First-principles data

formula  case  method  remark  core-level P 2p3/2 binding energy (from the valence band maximum of Si, calibrated to one measured line) [eV]
Al2O3 on Si(001)  added P atom (bonded to 3 Si at 2.27 to 2.31 Å; 0.7 Å into the Si from the interface) at a Si dangling bond (backed by three Si) with P in place of the Si (charge 0; 0.7 Å into the Si from the interface) in a stack  HSE06 ΔSCF  atoms' shifts narrowly missed their lab check; one small model of the interface  128.42